Calculated properties

Crystal, Symmetry, Theory, Remark, Formation energy [eV per atom], experimental value
Au₅SiSb, "P4/mmm, no. 123", LDA, -, -0.01, -
Ti₂CoGa, "F4̄3m, no. 216", WC, doubtful: it includes the strain energy of another functional's geometry, -0.29, -
Y₅RuAl₄, "P4/mmm, no. 123", PET-MAD-S 1.6 (machine-learned potential), -, -0.46, -
Y3ZnHgIn, I4/mmm, PET-OMat-S (machine-learned potential), -, -0.46, -
ZnC₄H₄Se₄, "C2, no. 5", r²SCAN, -, 0.03, -
Y₂SbTe, "R3̄m, no. 166", PBEsol, -, -1.34, -
Sn4Ge7Si, P3m1, LDA, doubtful: it includes the strain energy of another functional's geometry, 0.10, -
V₃B₄, "Immm, no. 71", MS-PBEl, -, -0.82, formation enthalpy = -486.6 kJ/mol (298 K)
BaLa₂Zn₂, "Cmmm, no. 65", HSE06, -, -0.15, -
In2SrF4, I4/mmm, LDA, -, -2.82, -
La₂Ba₂S₃OCl₂, "Pm, no. 6", MACE-MPA-0 (machine-learned potential), -, -2.33, -
GeSiC2, R3m, PET-OMAD-S (machine-learned potential), -, 0.06, -
CaIrRuGe₂, "I4̄m2, no. 119", vdW-DF3-opt1, -, -0.63, -
PdAuCu2, R3m, r²SCAN, -, -0.01, -
WGeSi, "F222, no. 22", TM, -, -0.17, -
TiV2Si2C5, P3m1, r²SCAN-L, -, -0.13, -